Nb$_2$Ba$_3$O$_8$(01$\bar{1}$2) slab (R$\bar{3}$, No. 148) by DFT (r2SCAN) → E$_{surf}$ 0.64 J m-2